- cuprite cuprous oxide, manganese at an interstitial site (Mn_i): DD-RSH-CAM (remark: this charge state isn't settled) shortest Mn–O separation, defect charge +3 1.95 Å, shortest Mn–O separation, defect charge +2 2.12 Å
- ferroelectric lithium niobate, manganese-for-lithium substitution (Mn_Li): DD-RSH-CAM shortest Mn–O separation, defect charge 0 2.09 Å, Mn off-site displacement, q = 0 0.04 Å, shortest Mn–O separation, defect charge -2 2.07 Å, Mn off-site displacement, q = -2 0.05 Å
- Pb2ZrTiO6 (space group R3m), Mn on Zr's site: r2SCAN shortest Mn–O separation, defect charge +3 1.67 Å, Mn off-site displacement, q = +3 0.14 Å, shortest Mn–O separation, defect charge +2 1.64 Å, Mn off-site displacement, q = +2 0.28 Å, shortest Mn–O separation, defect charge 0 1.85 Å, Mn off-site displacement, q = 0 0.19 Å